First-principles data

In2Cr3O8 in #5 by HSE06 (remark: the magnetic order is undecided) → max. atomic moment 2.43 Bohr magnetons, magnetization 0.00 T, energy of the lowest non-ferromagnetic order relative to the ferromagnetic state -24 meV per magnetic atom